DFT results

Within r2SCAN+rVV10 on r2SCAN geometries, one impact of a neutral 25 eV Ar atom on p(2×2) buckled-dimer model of the bare Si0.5Ge0.5(100) surface (incident along the normal, on a line that passes 0.80 Å from Ge at the top and 1.81 Å from Ge 1.5 Å below the top, slab at 0 K, at the moment of the greatest force on the projectile) (remark: not checked against measurements; one trajectory, not a mean) is found to have a system potential energy measured from that of the unperturbed target and the free projectile of 11.56 eV.

Within one-shot HSE06 on r2SCAN+rVV10 orbitals and geometries, a freestanding (-111)-oriented monoclinic HfO2 (P21/c) thin film with a thickness of 6 cation layers (2 substitutional In (Hf site, second cation layer) and 1 V_O per 44 Å² supercell, clean slab) (remark: not checked against measurements) is found to have a solution energy (taking up bixbyite In2O3 and giving off monoclinic HfO2) of 0.972 eV per In.

Within r²SCAN, an interstitial H atom in 2H-MoS2 (2H phase, at the experimental lattice parameters, q = -1) (remark: such values missed their lab check, which had only other elements) is found to have an initial-state contribution to the S 2p XPS binding-energy shift from the pristine crystal, averaged over 2 atoms 3.6 Å from the defect centre of -0.36 eV, an initial-state S 2p core-level shift ΔE_B with respect to the perfect crystal for the atom at 3.7 Å from the defect centre of -0.15 eV, an initial-state Mo 3d core-level shift ΔE_B with respect to the perfect crystal for the atom at 3.8 Å from the defect centre of -0.16 eV, an initial-state contribution to the Mo 3d XPS binding-energy shift from the pristine crystal, averaged over 2 atoms 4.1 Å from the defect centre of -0.16 eV, an initial-state Mo 3d core-level shift ΔE_B with respect to the perfect crystal for the atom at 4.2 Å from the defect centre of -0.96 eV and an initial-state S 2p core-level shift ΔE_B with respect to the perfect crystal for the atom at 4.4 Å from the defect centre of -0.44 eV.

Within transition-state theory on r2SCAN+rVV10, (benzene)(1,3-cyclohexadiene)ruthenium adsorbed on a full inhibitor layer of (dimethylamino)trimethylsilane (bound by SiMe3(NMe2) → SiC5H14N* + ½ H2; 1.9 per nm²), less one molecule per cell, on clean (0001) surface of ruthenium (lateral cell area 1.57 nm², under 10 Pa of gas) (remark: not checked against measurements; with estimated vibrations) is found to have a common logarithm of the fraction of sites occupied by the intact molecule at equilibrium at 250 °C, disregarding reactions of 0.0.

the reaction SiF2I2(a) → SiFI2(a) + F(a) on RhSi(011) in the MnP structure with Si termination (axes b < a < c) was studied in optB88-vdW//rev-vdW-DF2 (remark: not checked against measurements), where its reaction energy at infinite separation of the adsorbed species equals -1.35 eV.

A surface O atom (bonded to Si, and to Si of the adsorbate; 0.4 Å below the adsorbate-free surface's top heavy atom) beside the adsorbed product of the step O-Si(OEt)3* + H2O → O-Si(OH)(OEt)2* + EtOH (earlier: Si(OEt)4 binds at O-H and loses OEt as EtOH) on amorphous SiO2 with 4.1 OH per nm² (coverage 0.69 per nm²) was studied in HSE06 ΔSCF on r2SCAN+rVV10 geometries (remark: its lab check passed, but had no case like this; one small patch, and a learned potential made the glass; the surface is metastable, as it has a lower form; the product may have lower forms), where its O 1s XPS binding energy referred to the vacuum level of the surface before adsorption and calibrated to a single measured peak equals 537.95 eV and its O 1s CLS relative to the substrate component equals -0.22 eV.

Within r2SCAN+rVV10, the etch step HBr(g) → Br (on 2 Zn) + H (on 1 O) (HBr splitting its H-Br bond, starting over Ga and O) on clean a-InGaZnO4 (simulation cell with a 1.16 nm² cross-section parallel to the surface) (remark: not checked against measurements; no saddle was found; one patch of a glass that a learned potential made) is found to have a forward activation energy, relative to the initial state (IS) of 0.00 eV.

Within r2SCAN on r2SCAN+rVV10 geometries, the reaction Si-C + HF → Si-F + H-C of one molecule with one Si-C bond in amorphous Si42C10O64 cell representing H-free SiOC with 9 at.% C (one site selected for low TS energy, d(Si–C) = 2.05 Å, attacked Si with 2 O and 2 C neighbors, leaving C with 4 Si, ∠Si–C–Si = 100°, 101°, 113° from the attacked bond) (remark: not checked against measurements; the glass is a bond-switching model) is found to have an E(pre-reaction complex) − E(empty glass) − E(free molecule) of -0.29 eV.

Within r2SCAN+rVV10, the etch step HF(g) → F (on 1 Zr) + H (on 1 O) (HF splitting its H-F bond, starting over Zr and O) on bare monoclinic ZrO2(001) (1.07 nm² cell) (remark: not checked against measurements; no saddle was found; the surface is metastable, as it has a lower form) is found to have a barrier height above the first point on the reaction path of 0.00 eV.

Within r2SCAN+rVV10//rev-vdW-DF2, CHCHCHCHC on Mo(321) (remark: the same calculation in rev-vdW-DF2 missed its lab check) is found to have a reaction energy of formation from gaseous CH4 and gaseous H2 of 3.52 eV.

the product complex of the gas-phase ligand exchange Ir(acac)(CO)2 + AlCl3 → IrCl(CO)2 + Al(acac)Cl2 (singlet; acac: acetylacetonate) was studied in r2SCAN-D4//ωB97X-D3(BJ) (remark: not checked against measurements), where its relative enthalpy at 298 K (vs. separated reactants) equals -160.7 kJ mol⁻¹.

Within r²SCAN, an ordered alloy with C on 1 of 8 Al sites in AlN in P63mc (wurtzite structure, neutral Al7CN8 cell of symmetry P3m1, in tension along [0001], other stresses relaxed) (remark: run without spin, though a magnetic state lies lower at the highest stress; past the peak, where the crystal may have given way) is found to have a strain energy at 8.8% tensile strain of 61.4 meV per atom.

Within ωB97M-V//ωB97X-D3(BJ), dissociative electron ionization of gaseous Cu(allyl) to the allyl cation, a neutral copper atom and 2 electrons (remark: not checked against measurements) is found to have a reaction threshold energy from thermochemistry at 0 K of 9.81 eV.

ruthenium cluster (n = 4) on a monolayer WSe2 support (lowest-energy structure found, unreacted with the surface) was studied in rev-vdW-DF2 (remark: the same calculation in r2SCAN+rVV10 missed its lab check), where its energy per atom to break the cluster up completely into isolated adatoms on the surface equals 1.44 eV, its E_(N−1) + E_1 − E_N (adsorbed clusters and isolated adatom) equals 2.57 eV, its formation energy per atom relative to the bulk metal equals 3.20 eV and its cohesive energy per atom of the adsorbed cluster, including its bonding to the surface, vs. free atoms (positive = bound) equals 3.96 eV.

an O-vacancy center near the dielectric/semiconductor interface of HfO2/SiO2/s-Si0.75Ge0.25(001) (strained to Si) (0.3 Å into the Si0.75Ge0.25 from interface 1, the upper (001) face of Si0.75Ge0.25 against SiO2, total charge 0, reaction: Si-Si + H2O → Si-OH + H-Si) was studied in r²SCAN (remark: one path at one site in one model; only H's modes are counted; not checked against measurements), where its vibrational zero-point term in the forward activation barrier for ¹H equals -0.171 eV, its change in forward barrier height due to zero-point energy, deuterated equals -0.121 eV, its ZPE correction to the reverse activation energy (H) equals -0.064 eV, its ZPVE correction to the reverse reaction barrier with D equals -0.045 eV, its zero-point energy correction to the reaction energy, with hydrogen equals -0.106 eV and its ΔE_ZPE (reaction, D) equals -0.075 eV.

Within B2GP-PLYP-D3(BJ)//ωB97X-D3(BJ), the gas-phase dissociation Si(NMe2)4 → Si(NMe2)3 + NMe2 (remark: not checked against measurements) is found to have an energy required to break the bond at T = 0 K of 4.20 eV.

Within HSE06 on r2SCAN geometries, an O atom (bonded to 3 Ga; 3.50 Å from the defect) at an O vacancy (charge 0; the missing O was bonded to 3 Ga; nearest metals Ga at 1.6 Å, Ga at 1.6 Å, Ga at 1.9 Å, Ga at 3.4 Å and Ga at 3.5 Å) in Ga2O3 in the amorphous phase (remark: such values missed their lab check; a learned potential made the glass) is found to have a nuclear quadrupole coupling constant C_Q of ¹⁷O of 5.49 MHz.

the N_O defect in a-In-Zn-O (In/Zn = 1/2) (O site, original bond lengths 1.96 Å (Zn) and 2.22, 2.23, 2.26 Å (In), Fermi energy at the CBM, relative to ½N2 and ½O2) was studied in DD-PBE0 (remark: a learned potential made the glass; not checked against measurements, and a related check on crystals missed; one site in one model), where its formation energy in charge state +1 equals 6.01 eV and its formation energy in charge state -1 equals 3.66 eV.

Si at the Se position in rhombohedral InSe (site 3a, first coordination shell 3 × In, average site–In distance 2.65 Å) was studied in HSE (remark: a less sure level), where its transition level ε(1-/0) measured from the VBM equals 0.58 eV and its transition level ε(1-/0) measured down from the CBM equals 0.58 eV.

polar orthorhombic (Pca21) HfO2 with Sc on 6.25% of the cation sites and Ta on 6.25% of the cation sites (stress-free, one quasi-random Hf28Sc2Ta2O64 cell) was studied in r2SCAN+rVV10 (remark: not checked against measurements), where its B_H equals 225 GPa and its Hill average of the shear modulus, μ_H equals 120 GPa.

Within harmonic transition-state theory on optB88-vdW//rev-vdW-DF2, the reaction AlCl3* → AlCl2* + Cl* on Al-terminated γ-TiAl(110) (remark: the same calculation in rev-vdW-DF2 missed its lab check on barriers) is found to have a log10 of the forward rate constant in s⁻¹ at 200 °C of 10.3, a log10 of the forward rate constant in s⁻¹ at 300 °C of 10.8, a log10 of the forward rate constant in s⁻¹ at 400 °C of 11.1, a log10 of the site-normalized backward rate constant in s⁻¹ at unit coverages, 300 °C of 11.7 and a log10 of the reactive sticking coefficient at 300 °C of 0.0.

the first-order saddle point along the gas-phase abstraction path from WO2Cl2 + CH3 to WO2Cl + CH3Cl (reaction path with spin multiplicity 2) was studied in ωB97X-D3(BJ), where its imaginary frequency magnitude equals 550 cm^-1, its W–C distance for the extra bond between the two reactants equals 3.91 Å, its Mayer bond order of the additional W–C bond between the two reactants equals 0.16, its Hirshfeld fragment charge (first reactant) equals -0.12 e and its spin density summed over the first reactant's atoms equals 0.50.

Within ωB97M-V//ωB97X-D3(BJ), the gas-phase unimolecular decomposition of the SnHBr3 cation to SnHBr2 + Br⁺ (remark: not checked against measurements) is found to have a dissociation energy (T = 0 K) of 4.68 eV.

Within r²SCAN, an O atom (bonded to 1 In and 4 Zn; to 1 In and 3 Zn without the defect; 3.99 Å from the defect) at interstitial H (charge -1; as H on metal; nearest metals Zn at 1.6 Å, Zn at 1.9 Å, Zn at 2.4 Å, Zn at 2.4 Å and Zn at 2.9 Å) in a-InZnO (In:Zn = 1:5) (remark: such values missed their lab check; a learned potential made the glass; usually not the lowest form at this charge) is found to have a nuclear quadrupole coupling constant C_Q of ¹⁷O of 2.17 MHz and an EFG asymmetry parameter η of 0.26.

an isolated pair of neutral S and Ni atoms (lowest electronic state found, relative to the separate atoms) was studied in scalar-relativistic PBE0 (remark: not checked against measurements), where its interaction energy ΔE_int at 1.1 Å equals 32.45 eV, its interaction energy ΔE_int at 1.2 Å equals 19.04 eV, its interaction energy ΔE_int at 1.3 Å equals 10.38 eV, its interaction energy ΔE_int at 1.4 Å equals 4.722 eV, its interaction energy ΔE_int at 1.5 Å equals 1.092 eV and its interaction energy ΔE_int at 1.6 Å equals -1.155 eV.

A Ga atom (bonded to 4 O; 3.66 Å from the defect) at an O vacancy (charge +2; the missing O was bonded to 3 In; nearest metals In at 2.2 Å, In at 2.9 Å, In at 3.0 Å, Zn at 3.1 Å and Ga at 3.6 Å) in amorphous In-Ga-Zn oxide (In:Ga:Zn = 2:1:2) was studied in HSE06 on r2SCAN geometries (remark: such values missed their lab check; a learned potential made the glass), where its C_Q(⁷¹Ga) equals 21.7 MHz.

the dissociation of SiHOC(CH3)(CHC(CH3)(O))* into acac* and SiH* on Si-terminated CoSi2(111) (acac: acetylacetonate) was studied in optB88-vdW//rev-vdW-DF2 (remark: not checked against measurements), where its reaction energy at infinite separation of the adsorbed species equals 0.44 eV.

An interstitial Ti atom in Si (ground-state configuration in each charge state) was studied in HSE (remark: a charge isn't stable at this strain), where its defect level (+2/+1) above E_v with +2% biaxial strain in the (001) plane, in the energetically preferred orientation equals -0.003 eV.

A substitutional Ba impurity in cubic diamond (C) (charge state q = 0) was studied in GGA-PBEsol (remark: from a small supercell, whose images affect the defect strongly), where its Ba self-force constant along the softest principal axis equals 29.1 eV/Å², its middle eigenvalue of the on-site force-constant matrix of Ba equals 29.1 eV/Å² and its largest eigenvalue of the on-site force-constant matrix of Ba equals 67.2 eV/Å².

the gas-phase reaction Ru(C2H5)Cp(CO)2 → Ru(C2H5)Cp(CO) + CO was studied in r2SCAN-D4//PBE0-D3(BJ) (remark: the same calculation in ωB97M-V missed its lab check), where its ΔH_r(T = 298 K) equals 174.1 kJ mol⁻¹.

the surface reaction cyclo[C(CH2CH3)(SiCl2)CHCHCHCH]* → cyclo[C(CH2CH3)(SiCl)CHCHCHCH]* + Cl* on a δ-Ni2Si(100) surface terminated by Ni (axes chosen so that b < a < c) was studied in r2SCAN+rVV10//rev-vdW-DF2 (remark: the same calculation in rev-vdW-DF2 missed its lab check), where its forward barrier E_a,fwd, referenced to the adsorbed reactant equals 0.33 eV.

the gas-phase dissociative ionization e⁻ + ZnMe(NHtBu) → ZnMe + NHtBu⁺ (rearranged) + 2 e⁻ was studied in PBE0-D3(BJ)//ωB97X-D3(BJ) (remark: not checked against measurements), where its reaction threshold energy from thermochemistry at 0 K equals 8.15 eV.